{"compound": "gas-phase dissociative electron attachment e⁻ + IrMeCl3 → IrMeCl2 + Cl⁻", "method": "B2GP-PLYP-D3(BJ)//ωB97X-D3(BJ)", "remark": "not checked against measurements", "thermochemical threshold Eth(0 K) [eV]": -1.06}
{"compound": "OH-terminated a-WO3 (4.1 OH/nm²) as a model for tungsten native oxide", "system": "reaction O-H* + HfI4 → O-HfI3* + HI, 1.46 nm² cell, gas at 10 Pa", "method": "transition-state theory on optB88-vdW//r2SCAN+rVV10", "remark": "not checked against measurements; one patch of a glass that a learned potential made", "−kB d ln k_des/d(1/T) of the gaseous product at 250 °C [eV]": 0.36, "common logarithm of k_des in s⁻¹ for the volatile product at 250 °C": 11.1}
{"compound": "BN", "space_group": "F-43m", "system": "Cu on B's site, charge -2, no free-carrier scattering, 1e20 defects/cm³", "method": "PBEsol (partly with r2SCAN force constants) + T-matrix and Boltzmann transport", "remark": "the same calculation in r2SCAN missed its lab check on dopants that give free carriers; from a small supercell, whose images affect the defect strongly", "average phonon-defect relaxation rate 1/τ at 3 THz, mass mismatch only [ns⁻¹]": 0.51, "average phonon-defect relaxation rate 1/τ at 4 THz, mass mismatch only [ns⁻¹]": 2.0, "average phonon-defect relaxation rate 1/τ at 6 THz, mass mismatch only [ns⁻¹]": 22, "average phonon-defect relaxation rate 1/τ at 8 THz, mass mismatch only [ns⁻¹]": 260, "average phonon-defect relaxation rate 1/τ at 12 THz, mass mismatch only [ns⁻¹]": 120, "average phonon-defect relaxation rate 1/τ at 16 THz, mass mismatch only [ns⁻¹]": 68}
{"compound": "gas-phase reaction Zr(CF3)(NMe2)3 → Zr(NMe2)3 + CF3", "method": "ωB97M(2)//PBE0-D3(BJ)", "remark": "not checked against measurements", "BDE at 298 K [kJ/mol]": 342.7}
{"compound": "the gas-phase dissociation TaOF → TaF + O", "method": "B2GP-PLYP-D3(BJ)//ωB97X-D3(BJ)", "remark": "not checked against measurements; spin-contaminated", "BDE(0 K) [eV]": 8.01}
{"compound": "CFCl⁺ + Br + 2e⁻ channel in electron ionization of gaseous CFClBr", "method": "r2SCAN-D4//ωB97X-D3(BJ)", "remark": "not checked against measurements", "thermochemical threshold Eth(0 K) [eV]": 12.01}
{"compound": "amorphous In-Zn-O with In:Zn = 5:1", "system": "O atom (neighbours Zn at 2.03 Å (which has 4 O), In at 2.10 Å (5 O), In at 2.13 Å (6 O), Zn at 2.19 Å (5 O); H at 2.18 Å; 2.18 Å from the defect) at interstitial H (charge 0; as H on metal; nearest metals Zn at 1.9 Å, Zn at 2.8 Å, Zn at 3.0 Å, In at 3.0 Å and In at 3.1 Å)", "method": "HSE06 on r2SCAN geometries", "remark": "a learned potential made the glass; this form is never the stable one in HSE06", "integrated s spin density within the atom's PAW sphere [electrons]": 0.010, "p component of the local spin magnetization in the PAW sphere [electrons]": 0.108}
{"compound": "amorphous TiO2 with 4.1 OH per nm²", "system": "reaction [C4H9S]* + HfCl4 → Cl* + [C4H9S]HfCl3 at a full inhibitor layer of butanethiol (bound by BuSH + OH* → C4H9S* + H2O; 2.7 per nm²), 1.46 nm² cell", "method": "optB88-vdW//r2SCAN+rVV10", "remark": "not checked against measurements; one patch of a glass that a learned potential made", "overall energy change of reaction from isolated reactants to isolated products [eV]": 0.68}
{"compound": "Σ5 (210)[001] symmetric tilt grain boundary in β-Sn", "method": "r²SCAN", "remark": "r2SCAN puts another bulk phase lower", "shortest Sn-Sn distance [Å]": 3.02}
{"compound": "O dangling bond (backed by one Si) with F in place of the O near the interface of SiO2 on Si(001) (model 3)", "system": "5.4 Å into the amorphous SiO2 from interface 1", "method": "HISS", "remark": "one site in one model; shallow levels aren't counted", "Fermi-level-independent charge state within the band gap of Si [e]": 0.00}
{"compound": "amorphous Ta2O5", "system": "reaction Ta-O + NH3 → Ta-NH2 + H-O of one molecule with one Ta-O bond, lowest found in a search over such bonds", "method": "rev-vdW-DF2 on r2SCAN+rVV10 geometries", "remark": "barely checked against measurements; a learned potential made the glass; probably about 0.2 eV too low, to judge by coupled cluster on molecules; the search is unsure in glasses with a metal; the attacked bond doesn't fully break; includes a lasting rearrangement of the glass; a higher saddle may lie on the way", "energy of the activated complex relative to the free gas and the bare glass [eV]": 0.17}
{"compound": "the gas-phase dissociative electron attachment e⁻ + Mo(CO)5(PMe3) → Mo(CO)5⁻ + PMe3", "method": "r2SCAN-D4//ωB97X-D3(BJ)", "remark": "not checked against measurements", "thermochemical threshold Eth(0 K) [eV]": -0.16}
{"compound": "α-quartz SiO2", "system": "Ir_i, net spin 1 μB at charge 0 and 0 μB at charge -1", "method": "HISS", "remark": "such values missed their lab check", "reorganisation energy λ for q = 0, starting at the q = -1 equilibrium geometry [eV]": 1.35, "Huang–Rhys S of the final charge state 0 after a vertical transition at the geometry of charge state -1": 57, "ħΩ (charge 0, 0/-1 configuration coordinate) [meV]": 19, "reorganisation energy λ for q = -1, starting at the q = 0 equilibrium geometry [eV]": 1.31, "Huang–Rhys S of the final charge state -1 after a vertical transition at the geometry of charge state 0": 47, "ħΩ (charge -1, 0/-1 configuration coordinate) [meV]": 22}
{"compound": "CH2NH2* dissociation to CHNH2* + H* on Si-terminated IrSi(011) (cell axes ordered b < a < c)", "method": "harmonic transition-state theory on optB88-vdW//rev-vdW-DF2", "remark": "the same calculation in rev-vdW-DF2 missed its lab check on barriers", "log10 of the forward rate constant in s⁻¹ at 200 °C": 7.3, "log10 of the forward rate constant in s⁻¹ at 300 °C": 8.4, "log10 of the forward rate constant in s⁻¹ at 400 °C": 9.2, "log10 of the reverse rate constant in s⁻¹ at 300 °C, per site at unit coverages": 10.7}
{"compound": "Mo(110) (clean surface)", "system": "C atom (in C5H13O2Si; bonded to 2 H and 2 C) of reacted Si(nPr)(OMe)3 (split into C5H13O2Si (on Mo) and CH3O (on Mo)), coverage 0.65 per nm²", "method": "r2SCAN ΔSCF on r2SCAN+rVV10 geometries", "remark": "not checked against measurements; other products may be lower", "core-level C 1s binding-energy shift (relative to C bonded to 2 H and 2 C in gaseous Si(nPr)(OMe)3, after adding the adsorbate-free surface's work function) [eV]": -0.86, "initial-state part of the C 1s shift (relative to C bonded to 2 H and 2 C in gaseous Si(nPr)(OMe)3, after adding the adsorbate-free surface's work function) [eV]": 1.23, "final-state (screening) part of the C 1s shift (relative to C bonded to 2 H and 2 C in gaseous Si(nPr)(OMe)3, after adding the adsorbate-free surface's work function) [eV]": -2.09}
{"compound": "Cu(H2O)4+ + CN- = Cu(CN)(H2O)3 + H2O (aqueous)", "system": "ligand, in any protonation state: cyanide", "method": "DLPNO-CCSD(T)/CBS//B3LYP-D4 plus ωB97M-V/SMD solvation with no outer waters", "remark": "the same calculation in ωB97M-V/SMD missed its lab check; the method's mean absolute error on like measurements is 9.5 log units", "log10 of the complex formation constant at 25 °C": 20.0}
{"compound": "TiCl4 adsorbed on bare β-Mo2N(001)", "system": "coverage 0.69 per nm², intact", "method": "r2SCAN+rVV10", "remark": "the surface is metastable, as it has a lower form", "surface distortion energy [eV]": 0.57, "deformation energy of the adsorbate [eV]": 3.26, "adsorbate-surface interaction energy E_int at the adsorbed geometry [eV]": -8.49, "nonlocal correlation contribution to the adsorption energy (dispersion) [eV]": -0.75, "adsorption-induced change in zero-point energy [eV]": 0.03, "highest harmonic vibrational frequency of the adsorbate [cm-1]": 341}
{"compound": "PdAl", "space_group": "P213", "system": "interstitial Pd", "method": "LAK + defect scattering theory", "remark": "not checked against measurements", "dρ_0/dc (c → 0) [μΩ cm per at.%]": 21.1}
{"compound": "graphite(0001)", "system": "one impact of a neutral 5 eV Ar atom, incident at 45° from the normal, on a line that passes 1.90 Å from C at the top and 0.92 Å from C at the top, slab at 0 K, depths below the host's highest atom, negative above it", "method": "r2SCAN molecular dynamics", "remark": "one trajectory, not a mean", "distance between the projectile and the closest atom at time 1.3 fs [Å]": 3.49, "distance between the projectile and the closest atom at time 15.6 fs [Å]": 2.93, "distance between the projectile and the closest atom at time 28.6 fs [Å]": 2.55, "distance between the projectile and the closest atom at time 44.2 fs [Å]": 2.35, "distance between the projectile and the closest atom at time 46.8 fs [Å]": 2.34, "distance between the projectile and the closest atom at time 62.4 fs [Å]": 2.53}
{"compound": "gaseous HfCl4(PMe3)", "system": "name: tetrachloro(trimethylphosphine)hafnium", "method": "ωB97X-D3(BJ)", "Hf–Cl distance (center to ligand) [Å]": 2.358, "Hf–P interatomic distance [Å]": 2.730, "θ_min(Cl–Hf–Cl) [degrees]": 99, "max. bond angle Cl-Hf-Cl [degrees]": 118, "smallest angle between Hf–Cl and Hf–P bonds at the same Hf atom [degrees]": 81, "largest chlorine–hafnium–phosphorus bond angle [degrees]": 180}
{"compound": "amorphous InGaZnO4 quenched at 270 K/ps", "system": "Zn atom (bonded to 6 O; 3.37 Å from the defect) at interstitial H (charge +1; as a hydroxyl; nearest metals Ga at 2.4 Å, Zn at 2.5 Å, Zn at 2.6 Å, In at 2.9 Å and Zn at 2.9 Å)", "method": "HSE06 on r2SCAN geometries", "remark": "such values missed their lab check; a learned potential made the glass; includes a lasting rearrangement of the glass", "C_Q (e²qQ/h) of ⁶⁷Zn [MHz]": -12.4}
{"compound": "Ti in place of Hf in the a-HfO2 stack between TiN(001) electrodes, with an added 5.2 O/nm²", "system": "9.6 Å from the electrode's outer plane at interface 2, in the amorphous HfO2, at a site bonded to 7 O, 8.6×10¹³ per cm²", "method": "HSE06", "remark": "one site in one model", "stable charge state for EF at the electrode Fermi level [e]": 0.00, "number of electrons donated to the metal gate by the defect, Bader partitioning": -0.01, "distance from the Ti atom to its nearest bonded neighbour, O [Å]": 1.84, "net atomic charge of Ti from Bader analysis [e]": 2.41}
{"compound": "ZrF3(OH) → ZrF3 + OH (gas phase)", "method": "CCSD(T)//ωB97X-D3(BJ)", "remark": "not checked against measurements", "BDE(0 K) [eV]": 5.59}
{"compound": "gaseous MoOF3", "system": "name: trifluorooxomolybdenum", "method": "binary-encounter-Bethe (BEB) theory on Hartree-Fock orbitals with an ωB97M-V threshold", "remark": "not checked against measurements; Hartree-Fock's electronic state may differ from DFT's", "total electron impact ionisation cross-section at 10 eV [Å²]": 0.00258, "total electron impact ionisation cross-section at 12 eV [Å²]": 0.0761, "total electron impact ionisation cross-section at 15 eV [Å²]": 0.183, "total electron impact ionisation cross-section at 20 eV [Å²]": 0.813, "total electron impact ionisation cross-section at 30 eV [Å²]": 3.09, "total electron impact ionisation cross-section at 50 eV [Å²]": 5.60}